Simulation summary

[DFT (PBEsol)] CaRhPtSi2 in I-4m2: V/N = 17 Å³/atom
[rVV10] C₁₂H₄At₄Se₂S₄ in #2 (remark: doubtful: the cell isn't fully relaxed): V/N = 19 Å³/atom
[DFT (r2SCAN)] Sb₂STe₂ in #8, pressurized to 6 GPa (remark: doubtful: the gap is so narrow that the bands may be crossed or inverted): calculated energy band gap = 0.1 eV
[r2SCAN+rVV10] Fe2ClI5 in Amm2: density = 5.063 g/cc, average nearest-neighbour interatomic distance = 2.619 angstrom, unit-cell edge length a = 6.446 angstrom, b-axis lattice constant = 12.01 angstrom, c-axis lattice parameter = 6.621 angstrom, mean distance between the Fe site and its first-shell neighbors = 2.356 angstrom
[DFT (r2SCAN)] ScHgCuTe₃ in #8: bulk modulus = 45 GPa
[hybrid DFT (HSE06)] CuNa₂PS₄ in #121: calculated energy band gap = 2.5 eV
[DFT (PBEsol)] BiLa₂As in #123: formation energy from the elements = -1.2 eV atom⁻¹
[HLE16] Sc2GeSe4 in C2/m: calculated energy band gap = 0.8 eV
[GW (G₀W₀@r2SCAN)] Mg₄Se₂I₃Br in #8: calculated energy band gap = 4.3 eV
[PET-MAD-S 1.6 (machine-learned potential)] AgRu₅Ta₄ in #12: G_Hill = 93.75 GPa, aggregate Young's modulus Y (VRH) = 245.5 GPa, ν_VRH = 0.309, vL (polycrystal) = 4.901 km/s, shear sound speed (polycrystalline) = 2.575 km/s, Debye temperature from elastic wave velocities = 342.4 K
[DFT (PBEsol)] Al₂Au₂Co in #139: V/N = 15 Å³/atom
[hybrid DFT (HSE06)] PbHgZn2Te2Se2 in P1: calculated minimum direct energy gap = 1.918 eV, directionally averaged hole effective mass (harmonic mean) = 0.637 m_e
[LAK] CuAg₂Ta in #123: density of states N(E) averaged over approximately EF ± 0.2 eV = 0.517 states/eV per atom, Fermi-surface average of vF = 5.760 10⁵ m/s
[EAM (force field)] Ni₃Pd₂PtCo₄ in #99: C44 = 98.58 GPa, ν_VRH = 0.354, vL (polycrystal) = 4.863 km/s, shear sound speed (polycrystalline) = 2.312 km/s, Debye temperature from elastic wave velocities = 336.2 K
[DFT (PBEsol)] Ir₄Ru₂NbTa in #25, at the lattice parameters of TaNbRu₂Co₄: calculated energy band gap = 0.0 eV
[mBEEF] BaCs₂F₄ in #139: formation energy from the elements = -3.4 eV atom⁻¹